Simulation summary

* 0.25 ML O(hcp)/Ru(0001)-(2×2), reacted TiI4 (split into ITi (on O and Ru) and 3 × I (on Ru)), surface coverage 0.99 nm⁻²: r2SCAN on r2SCAN+rVV10 geometries (remark: other products may be lower) work function Φ of the adsorbate/substrate system 5.17 eV